DFT results

crystal; space group; system; functional; remark; result
Ba(N3)2; P21/m; interstitial H; r2SCAN with HSE06 band edges; -; "ZPL energy for electron capture by the +1 charge state 2.95 eV; Franck–Condon relaxation energy on electron trapping by the +1 charge state 1.96 eV; mean phonon energy ħω for electron capture at q = +1 73 meV; classical barrier height E_b for radiationless electron capture at defect charge +1 0.13 eV; photoluminescence peak energy for radiative recombination of a conduction-band electron with the defect in charge state +1 0.99 eV; PL band width W(300 K) for electron capture by the +1 state 0.95 eV"
(001) tetragonal double perovskite Sr2CdWO6 surface; -; a half layer of Sr termination above O; r2SCAN; -; outward shift δz of outer Sr atoms with respect to mid-slab -0.59 Å
(100) NaCaAsO4 surface; Pnma; Ca termination above 2 O; r2SCAN; -; surface energy γ 1.08 J/m2
SrCuInS3; P21/m; V on Cu's site; r2SCAN with HSE06 band edges; -; emission FWHM at 300 K for hole capture in charge state +1 0.37 eV
Sr3O(CO4); I4/mcm; O vacancy, site 16l at 0.12 0.62 0.33; r2SCAN with HSE06 band edges; further charges may be stable; "transition level (2+/0) above E_v 3.28 eV; transition level (2+/0) below E_c 3.30 eV; acceptor level (0/-) above E_v 5.77 eV; acceptor level (0/-) below E_c 0.81 eV"
(100) body-centered tetragonal NbO2 surface; I41/a; O termination above O and Nb; r2SCAN; -; outward shift δz of outer O atoms with respect to mid-slab -0.18 Å
Mg2ZnTe3; Cc; Te on the Zn site, at the defect's most favorable μ limit; r2SCAN+rVV10 with HSE06 band edges; -; "formation energy at the VBM for charge state +2 0.69 eV; formation energy at the VBM for charge state +1 0.99 eV; formation energy at the VBM for charge state 0 1.79 eV; formation energy at the VBM for charge state -1 3.52 eV; formation energy at the VBM for charge state -2 5.33 eV"
(02-21) Cu4SnP10 surface; R3m; a half layer of P termination above Cu3P, from the bulk band edges; r2SCAN; -; electron affinity (EA) 4.59 eV
TaNb15; Cmmm; neutral Ta vacancy, Ta-rich; r2SCAN; -; "unrelaxed E_form 3.13 eV; Δμ_tot 0.0 μB"
VPt3; Pm-3m; (110) surface, ending in VPt over 2 Pt; r2SCAN; -; workfunction 4.16 eV
Al6Ge5; R-3c; -; r2SCAN with HSE06 band edges; -; "p-type pinning energy E_pin(p) − E_VBM -0.30 eV; n-type Fermi-level limit below the conduction band edge 0.09 eV"
(100) NdPdSn surface; Pnma; Nd termination above PdSn; r2SCAN; -; outward shift δz of outer Nd atoms with respect to mid-slab -0.35 Å
C16H6O8Pb2; C2/m; O vacancy, site 8j at 0.12 0.13 0.33; r2SCAN+rVV10 with HSE06 band edges; -; "ZPL energy for electron capture by the +1 charge state 2.04 eV; Franck–Condon relaxation energy on electron trapping by the +1 charge state 1.63 eV; mean phonon energy ħω for electron capture at q = +1 60 meV; classical barrier height E_b for radiationless electron capture at defect charge +1 0.03 eV"
NaCaSiO3(OH); P21; N on O's site, site 2a at 0.29 0.69 0.29; r2SCAN with HSE06 band edges; -; "double donor level (2+/+) above E_v 0.91 eV; double donor level (2+/+) below E_c 5.39 eV; donor level (+/0) above E_v 2.08 eV; donor level (+/0) below E_c 4.21 eV; acceptor level (0/-) above E_v 2.31 eV; acceptor level (0/-) below E_c 3.98 eV"
4H-SiC; -; B atom occupying a C lattice site complexed with a Mg atom occupying a Si lattice site; HSE06; "B_C–Mg_Si(+3) can rearrange into a lower defect; B_C–Mg_Si can rearrange into a lower defect; shallow levels aren't counted"; most positive stable net charge 3 e
ZrAu2; I4/mmm; interchange of one Au atom and one Zr atom, charge: 0; r2SCAN; -; formation energy of a close antisite pair 2.12 eV